MnVO$_{4}$ [Cmmm]
functional: SevenNet-l3i5 (machine-learned potential)
lowest optical phonon at the zone centre (negative if imaginary): 141.6 cm⁻¹

AgCu [P3m1]
functional: PET-OMat-S (machine-learned potential)
lowest optical phonon at the zone centre (negative if imaginary): 50.80 cm⁻¹

ScIn$_{2}$N$_{3}$ [Cmc2$_{1}$]
functional: PET-OMat-S+D3(BJ) (machine-learned potential)
lowest optical phonon at the zone centre (negative if imaginary): 98.73 cm⁻¹

HfZr2TiN2 [Amm2]
functional: PET-OMAD-S (machine-learned potential)
lowest optical phonon at the zone centre (negative if imaginary): -87.03 cm⁻¹

BiSbTe$_{3}$ [P2/m]
functional: SevenNet-0+D3(BJ) (machine-learned potential)
lowest optical phonon at the zone centre (negative if imaginary): 31.25 cm⁻¹

GaAlNP [P3m1]
functional: PET-OMat-S (machine-learned potential)
lowest optical phonon at the zone centre (negative if imaginary): 108.2 cm⁻¹

Sr$_{2}$HfTiO$_{6}$ [I4/m]
functional: MACE-MPA-0 (machine-learned potential)
lowest optical phonon at the zone centre (negative if imaginary): -39.67 cm⁻¹

WMoSe$_{3}$Te [C2/m]
functional: SevenNet-l3i5+D3(BJ) (machine-learned potential)
lowest optical phonon at the zone centre (negative if imaginary): 16.63 cm⁻¹

Cd$_{2}$HgZn$_{2}$S$_{5}$ [R3m]
functional: PBE
lowest optical phonon at the zone centre (negative if imaginary): 23.13 cm⁻¹

Ba$_{2}$PtAuAs$_{2}$ [P$\bar{6}$m2]
functional: PBE
lowest optical phonon at the zone centre (negative if imaginary): 45.63 cm⁻¹

RbKCu$_{2}$O$_{4}$ [Amm2]
functional: MACE-MPA-0+D3(BJ) (machine-learned potential)
remark: doubtful: it relaxed to a cell whose proportions differ from the given one's by over 8%
lowest optical phonon at the zone centre (negative if imaginary): 71.61 cm⁻¹

CrNb$_{2}$CN$_{2}$ [Imm2]
functional: SevenNet-0 (machine-learned potential)
lowest optical phonon at the zone centre (negative if imaginary): 69.23 cm⁻¹

CeOS [P3m1]
functional: PBE+D3(BJ)
lowest optical phonon at the zone centre (negative if imaginary): 25.41 cm⁻¹

Au4Ag [R-3m]
functional: PET-OMat-S (machine-learned potential)
lowest optical phonon at the zone centre (negative if imaginary): 25.30 cm⁻¹

ordered InP$_{0.6}$Sb$_{0.4}$ [Imm2]
functional: PET-OMAD-S (machine-learned potential)
lowest optical phonon at the zone centre (negative if imaginary): 31.68 cm⁻¹

cadmium germanium nitride [P3m1]
functional: PET-OMat-S (machine-learned potential)
lowest optical phonon at the zone centre (negative if imaginary): 88.52 cm⁻¹

NiAgIn$_{4}$ [I422]
functional: SevenNet-0 (machine-learned potential)
lowest optical phonon at the zone centre (negative if imaginary): 29.58 cm⁻¹

SnPtSSe$_{3}$ [C2/m]
functional: rev-vdW-DF2
lowest optical phonon at the zone centre (negative if imaginary): 30.16 cm⁻¹

InGaAlN3 [P3m1]
functional: PBE
lowest optical phonon at the zone centre (negative if imaginary): 88.07 cm⁻¹

VNbO$_{4}$ [Imm2]
functional: MACE-MPA-0 (machine-learned potential)
lowest optical phonon at the zone centre (negative if imaginary): 48.28 cm⁻¹

W3GeSi5 [Cm]
functional: PET-MAD-S 1.6 (machine-learned potential)
lowest optical phonon at the zone centre (negative if imaginary): 158.9 cm⁻¹

MoGeSi [I4mm]
functional: MACE-MPA-0 (machine-learned potential)
lowest optical phonon at the zone centre (negative if imaginary): 177.6 cm⁻¹

CaMoS$_{2}$Cl [I$\bar{4}$m2]
functional: PET-OMat-S (machine-learned potential)
lowest optical phonon at the zone centre (negative if imaginary): 46.03 cm⁻¹

Ge$_{5}$C$_{3}$ [Cm]
functional: PET-OMat-S (machine-learned potential)
lowest optical phonon at the zone centre (negative if imaginary): 79.40 cm⁻¹

FeCo$_{2}$Pd [P4mm]
functional: PBE
lowest optical phonon at the zone centre (negative if imaginary): 108.2 cm⁻¹

PtCoOSe [R3m]
functional: PET-MAD-S 1.6 (machine-learned potential)
lowest optical phonon at the zone centre (negative if imaginary): 105.3 cm⁻¹

Ti$_{5}$NbN$_{6}$ [C2/m]
functional: MACE-MPA-0 (machine-learned potential)
lowest optical phonon at the zone centre (negative if imaginary): 126.3 cm⁻¹

W$_{2}$Co$_{2}$BP [Pmn2$_{1}$]
functional: MACE-MPA-0 (machine-learned potential)
lowest optical phonon at the zone centre (negative if imaginary): 104.0 cm⁻¹

TaWMo$_{2}$ [Fm$\bar{3}$m]
functional: EAM (force field)
lowest optical phonon at the zone centre (negative if imaginary): 160.3 cm⁻¹

MnFe$_{3}$ [Cmmm]
functional: PET-OMat-S (machine-learned potential)
lowest optical phonon at the zone centre (negative if imaginary): 103.6 cm⁻¹

SrLaBi [I4/mmm]
functional: PET-OMat-S (machine-learned potential)
lowest optical phonon at the zone centre (negative if imaginary): 49.88 cm⁻¹

AuCu$_{3}$Sn$_{4}$ [C2/m]
functional: PET-OMat-S (machine-learned potential)
lowest optical phonon at the zone centre (negative if imaginary): 51.41 cm⁻¹